Calculated properties

At the r²SCAN level, orthorhombic In3AlPAsSb2 in Amm2 (remark: doubtful: the gap is so narrow that the bands may be inverted) shows a me* of 0.04 mₑ.
According to OFR2, tetragonal SnLu4GeTe2 in I-4 (remark: doubtful) has a me* of 0.87 mₑ.
According to PBEsol, Ba2LaFeO6 in Fm-3m (remark: not the ground state) has a me* of 0.95 mₑ.
At the PBEsol level, rhombohedral indium tin iodide InSnI3 in R-3 (remark: doubtful) shows a me* of 0.52 mₑ.
According to N12, a two-dimensional (2D) nanosheet of monoclinic ordered In0.875Ga0.125Se in Cm (2-layer slab) has a me* of 0.16 mₑ.
According to r²SCAN, monoclinic BiSb3O2S4 in Cm has a me* of 0.47 mₑ.
At the PBEsol level, Ta4Ru2NiPdSn4 in I-4 shows a me* of 0.62 mₑ.
According to HISS+SOC, tetragonal ZnSr2O2I2 in I4/mmm has a me* of 0.38 mₑ.